Simulation summary

Within r2SCAN+rVV10, the etch step *Hf + *OH + HF(g) + H2O(g) → *Hf-F + H2O(g) + H2O(g) (HF turning OH into H2O, with H2O as the proton's relay) on amorphous HfO2 with 6.7 OH per nm² (1.19 nm² cell) (remark: one patch of a glass that a learned potential made) is found to have an interatomic Hf-F distance in the activated complex (bond made by the reaction) of 2.27 Å, a O-H distance at the transition state (a bond that the reaction forms, shorter of two) of 1.19 Å, a O-H distance at the transition state (a bond that the reaction forms, longer of two) of 1.39 Å, an interatomic F-H distance in the activated complex (bond cleaved by the reaction) of 1.16 Å, an interatomic O-H distance in the activated complex (bond cleaved by the reaction) of 1.10 Å and an interatomic O-Hf distance in the activated complex (bond cleaved by the reaction) of 2.15 Å.

An In atom (bonded to 4 O; 3.58 Å from the defect) at an O vacancy holding one H (charge +1; as H on metal; the missing O was bonded to 1 In, 1 Ga and 2 Zn; nearest metals Zn at 2.1 Å, Ga at 2.1 Å, In at 2.1 Å, Zn at 2.3 Å and Zn at 3.3 Å) in a-InGaZnO<sub>4</sub> was studied in DFT-r2SCAN (remark: such values missed their lab check, which had only other elements; a learned potential made the glass), where its C_Q(¹¹⁵In) equals -283 MHz and its quadrupolar asymmetry parameter η<sub>Q</sub> equals 0.84.

the gas-phase dissociation YH(NHMe)2 → YH(NHMe) + NHMe was studied in r2SCAN-D4//ωB97X-D3(BJ) (remark: not checked against measurements), where its 0 K bond dissociation energy equals 3.72 eV.

Si–N bond cleavage in the silicon nitride cluster model Si(NH<sub>2</sub>)<sub>3</sub>-NHSiH<sub>3</sub> by HF with HCl in aqueous solution (associative route in 1 M pre-associated etchant with 3 extra explicit solvent waters) was studied in ωB97M-V/SMD//B3LYP-D4 (remark: this method missed its lab check; probably overstates the barrier, as another protonated group would leave first; ωB97M-V's Si-N barriers are far below those from measured etch rates), where its gas-phase electronic component of the free-energy barrier at 25 °C equals 83.0 kJ/mol, its solvation contribution to the Gibbs free energy of activation (implicit solvent, 25 °C) equals -34.4 kJ/mol, its contribution of the zero-point energy change to the free energy of activation at 25 °C equals 2.3 kJ/mol, its thermal enthalpy part of the Gibbs energy barrier at 25 °C equals -3.2 kJ/mol and its -TΔS term in the Gibbs free energy barrier at 25 °C equals 7.2 kJ/mol.

The recoil ejection of H from the surface of (111) face of silicon with every top atom singly terminated by hydrogen and a subsequent HF loading of 2.6 nm⁻² (H atom 1.44 Å below the topmost atom, with 1 H-Si bond to the surface, 3.88 eV recoil along the outward surface normal, 1.15 nm² cell, 0 K, single trajectory) was studied in r2SCAN molecular dynamics, where its H rise (t = 2.07 fs) equals 0.53 Å, its H rise (t = 4.73 fs) equals 1.05 Å, its H rise (t = 8.63 fs) equals 1.56 Å and its H rise (t = 14.07 fs) equals 2.04 Å.

La2AuP2O in C2/m (r2SCAN structure, axes b < c < a) was studied in r2SCAN + Boltzmann transport with a constant relaxation time (remark: this method missed its lab check on Hall coefficients for a constant mean free path; its Fermi surface is small, so slight doping could change this greatly; it has a gap, or nearly one, in some functional, so may be no metal; a component's sign depends on the scattering that is assumed; so anisotropic that a polycrystal's value can lie far from the mean), where its direction-averaged initial slope dρ_H/dB of the ordinary Hall resistivity at 295 K (negative if electron-like) equals -158 ×10⁻¹⁰ m³/C.

Within r2SCAN+rVV10, a free-standing (-111) film of 6 cation layers cut from monoclinic (P21/c) HfO2 (bare, doped with 1 Mg for Hf and 1 O vacancy per 44 Å² cell, dopants in the outermost cation layer) (remark: not checked against measurements) is found to have a solution energy (taking up rock-salt MgO and giving off monoclinic HfO2) of 0.295 eV per Mg and a vacuum-level offset of the doped film minus that of the undoped film (dopant-side face relative to the opposite face) of -0.30 eV.

the gas-phase dissociative ionization e⁻ + RuO(OH)2 → RuO(OH) + OH⁺ + 2 e⁻ was studied in ωB97M-V//ωB97X-D3(BJ) (remark: not checked against measurements; a ground state's spin is unsure), where its thermodynamic threshold (T = 0 K) equals 16.25 eV.

Within scalar-relativistic CCSD(T), the isolated neutral Al–Ba diatomic system (classical trajectories on the repulsive branch of the lowest potential curve found, at the stated c.m. energy) (remark: not checked against measurements; a point of its curve is missing; less sure, as one determinant describes the pair poorly) is found to have a transport cross-section σ<sub>tr</sub> at E = 3000 eV of 0.586 Å².

Within PBEsol on HSE06 geometries, a complex of substitutional N on the C site and a vacancy on the C sublattice in 4H-SiC in P6<sub>3</sub>mc (4H polytype, charge 0, spin 1/2, on the hexagonal site of C and the quasi-cubic site of C, about Cs symmetry, nucleus: Si with 3 C at 1.88 to 1.92 Å and 1 Si at 2.63 Å, with the most spin, mean of 2 alike) (remark: the isotropic part lacks core polarization) is found to have an isotropic part of the ²⁹Si hyperfine tensor of -191 MHz and an anisotropic ²⁹Si hyperfine constant b (A∥ = a + 2b) of -26.2 MHz.

SiMe3(OMe) adsorbed on β-Si3N4(0001) with 6.0 F and 6.0 NH per nm² (molecularly adsorbed at 0.67 per nm²) was studied in r2SCAN+rVV10, where its shortest N-H···O hydrogen bond length, from surface H to acceptor O equals 1.96 Å and its largest Si-O bond length change, adsorbed minus free molecule equals 0.012 Å.

Within r2SCAN+rVV10, a free-standing (001) film of 6 cation layers cut from tetragonal (P42/nmc) ZrO2 (indexed on a 3.6 × 3.6 × 5.2 Å cell, at -1.5% biaxial strain, bare) (remark: not checked against measurements) is found to have a layer-resolved ECoN averaged over both slab faces, cation layer 1 from the surface of 4.6, a layer-resolved ECoN averaged over both slab faces, cation layer 2 from the surface of 5.8 and a layer-resolved ECoN averaged over both slab faces, cation layer 3 from the surface of 6.25.

the elementary step H<sub>2</sub>O* → OH* + H* on the Si termination of CoSi<sub>2</sub>(111) at 10.8 nm⁻² O precoverage (slab cell with a surface area of 1.12 nm²) was studied in optB88-vdW//rev-vdW-DF2 (remark: the same calculation in rev-vdW-DF2 missed its lab check on clean surfaces' barriers; the surface itself rearranges; the layer rearranges into a lower form than its reference; the layer has a lower arrangement that the search missed; the barrier may be too high, as the path starts above the reactants' lowest state; counts from the reactant's rearranged layer; the top may be too high, as its layer is in a higher form than the reactant's; may include a further rebuilding of the surface), where its E<sub>a</sub> from the adsorbed reactant equals 1.78 eV.

B on N's site in YAl3N4 in Cm (an ordered alloy, on the 2a site with 2 Al + 2 Y neighbours at a mean 1.99 Å) was studied in r2SCAN with HSE06 band edges (remark: such peaks were too low in GaN), where its emission peak energy for radiative hole capture in charge state +1 equals 1.72 eV.

Within transition-state theory on rev-vdW-DF2//r2SCAN+rVV10, the reaction C4H11OSi* + H2 → SiMe3(OMe) + H* at a full inhibitor layer of methoxytrimethylsilane (bound by SiMe3(OMe) → SiC4H11O* + ½ H2; 2.6 per nm²) on bare Mo(110) (1.54 nm² cell, gas at 10 Pa) (remark: r2SCAN+rVV10 missed its lab check on layers' densities and losses; a barrierless path may exist; a higher saddle may lie on the way; a lower path may exist; the saddle covers only part of the step) is found to have a log10 of the backward rate constant (s⁻¹) at 250 °C of 8.8 and a log10 of the reaction probability per surface collision at 250 °C of -4.4.

Within B3LYP-D4/C-PCM, the first intermediate in the aqueous cleavage of the P-F bond of [PH(O)2-F]⁻ by acid hydrolysis with H3O⁺ (3 further explicit waters, etchant at 1 mol/L, associative path; at this point: adduct) is found to have a r(P–F_leaving) of 1.807 Å.